* Cd2AgTeO6 (P1, #1): r²SCAN spacing between the uppermost valence band and the next one of like spin 0.31 eV
* CaInMoF6 (P-31c): r2SCAN+U mean local plus induced spin moment per Mo atom 3 Bohr magnetons
* BiSnZr (P4/nmm, #129): r2SCAN+rVV10 centre of gravity of the occupied Bi 6s states with respect to the Fermi energy -10.70 eV, occupation n_6p per Bi atom 3.4, centre of gravity of the occupied Bi 6p states with respect to the Fermi energy -2.38 eV
* AlMg2Si2 (P4/mbm, #127): r²SCAN B0 75 GPa
* Zn3Sr4Sb8 (I-42m, #121), 121Sb Mössbauer parameters: r2SCAN+rVV10 mean IS (vs. InSb) -0.42 mm/s
* Rh9TaSc2 (P4/mmm, #123): r²SCAN electric field gradient Vzz at Sc 0.27 ×10²¹ V/m², EFG asymmetry parameter η at the Sc site 0.00, abs(CQ) for Sc 1.44 MHz, frequency of the uppermost Sc NQR line 0.309 MHz, electric field gradient Vzz at Ta -1.37 ×10²¹ V/m², EFG asymmetry parameter η at the Ta site 0.00
* CaFe2O7B2 (R32, #155): r2SCAN+U 11 component of the elastic stiffness tensor in Voigt notation 149 GPa, 12 component of the elastic stiffness tensor in Voigt notation 63.9 GPa, 13 component of the elastic stiffness tensor in Voigt notation 57.8 GPa, 33 component of the elastic stiffness tensor in Voigt notation 130 GPa, 44 component of the elastic stiffness tensor in Voigt notation 10.3 GPa, 14 component of the elastic stiffness tensor in Voigt notation 5.5 GPa
* Co3Tb2Ge5 (Ibam, #72): r²SCAN 11 component of the elastic stiffness tensor in Voigt notation 220 GPa, 12 component of the elastic stiffness tensor in Voigt notation 99.8 GPa, 13 component of the elastic stiffness tensor in Voigt notation 72.0 GPa, 22 component of the elastic stiffness tensor in Voigt notation 199 GPa, 23 component of the elastic stiffness tensor in Voigt notation 95.7 GPa, 33 component of the elastic stiffness tensor in Voigt notation 173 GPa